Relaxed structures from a DFT study of the etch step (*Si)3SiH + Br(g) → (*Si)3Si• + HBr(g) (Br• taking H) on Si(111), with one H on each top Si atom

They can include metastable forms, forms that only their symmetry keeps from distorting, and reference structures, such as a clean host or a free molecule. Many lattices were held, and may come from another functional. Learned potentials proposed many of the starting structures, and made any amorphous part.

A slab (1 Br, 18 H and 54 Si atoms, net moment 1 μB), relaxed in r2SCAN+rVV10 with the first 27 atoms held:
73
Lattice="11.531 0 0 -5.7655 9.9861 0 0 0 27.5" pbc="T T F"
H 1.922 1.11 6
H 5.765 1.11 6
H 9.609 1.11 6
H 0 4.438 6
H 3.844 4.438 6
H 7.687 4.438 6
H -1.922 7.767 6
H 1.922 7.767 6
H 5.766 7.767 6
Si 1.922 1.11 7.496
Si 5.765 1.11 7.496
Si 9.609 1.11 7.496
Si 0 4.438 7.496
Si 3.844 4.438 7.496
Si 7.687 4.438 7.496
Si -1.922 7.767 7.496
Si 1.922 7.767 7.496
Si 5.766 7.767 7.496
Si 0 0 8.28
Si 3.844 0 8.28
Si 7.687 0 8.28
Si -1.922 3.329 8.28
Si 1.922 3.329 8.28
Si 5.766 3.329 8.28
Si -3.844 6.657 8.28
Si 0 6.657 8.28
Si 3.844 6.657 8.28
Si 0.001 0 10.627
Si 7.688 0.001 10.628
Si -1.922 3.328 10.628
Si 1.922 3.328 10.63
Si 5.767 3.328 10.631
Si -3.839 6.66 10.626
Si -0.006 6.661 10.626
Si 3.844 6.659 10.63
Si -1.921 9.981 10.625
Si 0.001 2.218 11.415
Si 3.845 2.213 11.407
Si 7.689 2.219 11.416
Si -1.922 5.546 11.416
Si 5.77 5.55 11.408
Si 1.918 5.551 11.406
Si -3.843 8.877 11.415
Si 0.002 8.878 11.416
Si 3.845 8.878 11.414
Si 0.002 2.218 13.765
Si 3.846 2.197 13.761
Si 7.69 2.218 13.766
Si -1.921 5.548 13.767
Si 1.903 5.56 13.763
Si 5.787 5.559 13.763
Si -3.841 8.878 13.765
Si 0.001 8.879 13.766
Si 3.846 8.878 13.764
Si 3.845 4.439 14.389
Si 1.919 1.108 14.536
Si 5.773 1.108 14.536
Si 9.612 1.11 14.527
Si -0.003 4.433 14.535
Si 7.694 4.433 14.536
Si -1.92 7.767 14.528
Si 1.925 7.774 14.531
Si 5.768 7.774 14.532
H 1.925 1.108 16.029
H 5.766 1.109 16.029
H 9.613 1.107 16.021
H 0.001 4.437 16.028
H 7.689 4.437 16.029
H -1.92 7.768 16.023
H 1.924 7.769 16.025
H 5.768 7.769 16.026
H 3.822 4.3 16.281
Br 3.791 4.019 17.808

A slab (1 Br, 18 H and 54 Si atoms, net moment 1 μB), relaxed in r2SCAN+rVV10 with the first 27 atoms held:
73
Lattice="11.531 0 0 -5.7655 9.9861 0 0 0 27.5" pbc="T T F"
H 1.922 1.11 6
H 5.765 1.11 6
H 9.609 1.11 6
H 0 4.438 6
H 3.844 4.438 6
H 7.687 4.438 6
H -1.922 7.767 6
H 1.922 7.767 6
H 5.766 7.767 6
Si 1.922 1.11 7.496
Si 5.765 1.11 7.496
Si 9.609 1.11 7.496
Si 0 4.438 7.496
Si 3.844 4.438 7.496
Si 7.687 4.438 7.496
Si -1.922 7.767 7.496
Si 1.922 7.767 7.496
Si 5.766 7.767 7.496
Si 0 0 8.28
Si 3.844 0 8.28
Si 7.687 0 8.28
Si -1.922 3.329 8.28
Si 1.922 3.329 8.28
Si 5.766 3.329 8.28
Si -3.844 6.657 8.28
Si 0 6.657 8.28
Si 3.844 6.657 8.28
Si 0.001 0 10.627
Si 7.688 0 10.628
Si -1.922 3.329 10.628
Si 1.921 3.329 10.63
Si 5.767 3.328 10.631
Si -3.839 6.66 10.626
Si -0.006 6.661 10.625
Si 3.843 6.659 10.63
Si -1.922 9.981 10.626
Si 0 2.218 11.415
Si 3.844 2.214 11.407
Si 7.689 2.218 11.416
Si -1.922 5.546 11.416
Si 1.917 5.551 11.405
Si 5.77 5.55 11.407
Si -3.844 8.877 11.416
Si 0.001 8.878 11.415
Si 3.845 8.878 11.414
Si 0.001 2.219 13.765
Si 3.845 2.195 13.764
Si 7.69 2.219 13.765
Si -1.921 5.548 13.767
Si 1.902 5.56 13.761
Si 5.787 5.56 13.763
Si -3.842 8.877 13.767
Si 0.001 8.876 13.765
Si 3.845 8.878 13.764
Si 3.844 4.439 14.385
Si 1.917 1.107 14.536
Si 5.774 1.106 14.534
Si 9.612 1.109 14.527
Si -0.003 4.434 14.535
Si 7.694 4.434 14.534
Si -1.92 7.767 14.529
Si 1.925 7.774 14.533
Si 5.765 7.774 14.535
H 1.922 1.107 16.03
H 5.769 1.106 16.027
H 9.612 1.108 16.021
H 0.002 4.439 16.028
H 7.689 4.438 16.028
H -1.918 7.768 16.023
H 1.924 7.768 16.027
H 5.765 7.766 16.028
H 3.764 4.47 16.291
Br 3.62 4.54 17.83

A slab (1 Br, 18 H and 54 Si atoms, net moment 1 μB), relaxed in r2SCAN+rVV10 with the first 27 atoms held:
73
Lattice="11.531 0 0 -5.7655 9.9861 0 0 0 27.5" pbc="T T F"
H 1.922 1.11 6
H 5.765 1.11 6
H 9.609 1.11 6
H 0 4.438 6
H 3.844 4.438 6
H 7.687 4.438 6
H -1.922 7.767 6
H 1.922 7.767 6
H 5.766 7.767 6
Si 1.922 1.11 7.496
Si 5.765 1.11 7.496
Si 9.609 1.11 7.496
Si 0 4.438 7.496
Si 3.844 4.438 7.496
Si 7.687 4.438 7.496
Si -1.922 7.767 7.496
Si 1.922 7.767 7.496
Si 5.766 7.767 7.496
Si 0 0 8.28
Si 3.844 0 8.28
Si 7.687 0 8.28
Si -1.922 3.329 8.28
Si 1.922 3.329 8.28
Si 5.766 3.329 8.28
Si -3.844 6.657 8.28
Si 0 6.657 8.28
Si 3.844 6.657 8.28
Si 0.001 0 10.627
Si 7.688 0 10.628
Si -1.922 3.329 10.628
Si 1.922 3.329 10.63
Si 5.767 3.329 10.631
Si -3.839 6.66 10.626
Si -0.006 6.661 10.626
Si 3.844 6.659 10.63
Si -1.921 9.981 10.625
Si 0.001 2.219 11.414
Si 3.844 2.214 11.407
Si 7.689 2.218 11.416
Si -1.922 5.546 11.416
Si 1.917 5.551 11.406
Si 5.77 5.55 11.408
Si -3.843 8.877 11.415
Si 0.002 8.878 11.416
Si 3.845 8.878 11.414
Si 0.002 2.219 13.765
Si 3.845 2.198 13.762
Si 7.69 2.219 13.766
Si -1.92 5.548 13.766
Si 1.904 5.559 13.762
Si 5.786 5.56 13.764
Si -3.841 8.878 13.766
Si 0.002 8.878 13.767
Si 3.846 8.878 13.764
Si 3.845 4.439 14.394
Si 1.918 1.108 14.536
Si 5.773 1.108 14.535
Si 9.612 1.11 14.527
Si -0.002 4.434 14.535
Si 7.695 4.434 14.534
Si -1.92 7.767 14.528
Si 1.926 7.773 14.533
Si 5.767 7.775 14.534
H 1.924 1.109 16.029
H 5.766 1.11 16.028
H 9.613 1.109 16.021
H 0.003 4.438 16.028
H 7.69 4.438 16.027
H -1.92 7.767 16.023
H 1.926 7.766 16.026
H 5.768 7.769 16.027
H 3.751 4.374 16.303
Br 3.593 4.26 17.838

A slab (1 Br, 18 H and 54 Si atoms, net moment 1 μB), relaxed in r2SCAN+rVV10 with the first 27 atoms held:
73
Lattice="11.531 0 0 -5.7655 9.9861 0 0 0 27.5" pbc="T T F"
H 1.922 1.11 6
H 5.765 1.11 6
H 9.609 1.11 6
H 0 4.438 6
H 3.844 4.438 6
H 7.687 4.438 6
H -1.922 7.767 6
H 1.922 7.767 6
H 5.766 7.767 6
Si 1.922 1.11 7.496
Si 5.765 1.11 7.496
Si 9.609 1.11 7.496
Si 0 4.438 7.496
Si 3.844 4.438 7.496
Si 7.687 4.438 7.496
Si -1.922 7.767 7.496
Si 1.922 7.767 7.496
Si 5.766 7.767 7.496
Si 0 0 8.28
Si 3.844 0 8.28
Si 7.687 0 8.28
Si -1.922 3.329 8.28
Si 1.922 3.329 8.28
Si 5.766 3.329 8.28
Si -3.844 6.657 8.28
Si 0 6.657 8.28
Si 3.844 6.657 8.28
Si 0 -0.001 10.627
Si 7.688 0 10.628
Si -1.921 3.328 10.628
Si 1.921 3.328 10.63
Si 5.768 3.328 10.63
Si -3.838 6.66 10.625
Si -0.006 6.661 10.625
Si 3.844 6.659 10.63
Si -1.922 9.98 10.626
Si 0 2.218 11.414
Si 3.845 2.213 11.406
Si 7.69 2.217 11.416
Si -1.921 5.545 11.416
Si 1.918 5.551 11.404
Si 5.772 5.551 11.405
Si -3.843 8.876 11.415
Si 0.002 8.877 11.416
Si 3.846 8.877 11.415
Si 0.001 2.218 13.764
Si 3.846 2.193 13.76
Si 7.69 2.218 13.766
Si -1.92 5.547 13.767
Si 1.903 5.561 13.76
Si 5.789 5.561 13.759
Si -3.842 8.874 13.766
Si 0.002 8.875 13.767
Si 3.846 8.877 13.765
Si 3.846 4.437 14.376
Si 1.917 1.106 14.533
Si 5.774 1.106 14.534
Si 9.612 1.108 14.527
Si -0.002 4.432 14.534
Si 7.694 4.433 14.534
Si -1.92 7.765 14.53
Si 1.927 7.773 14.536
Si 5.766 7.773 14.536
H 1.925 1.11 16.026
H 5.766 1.11 16.028
H 9.613 1.109 16.022
H 0.006 4.436 16.027
H 7.687 4.438 16.027
H -1.92 7.765 16.024
H 1.925 7.766 16.029
H 5.768 7.765 16.029
H 3.831 4.563 16.276
Br 3.805 4.79 17.807
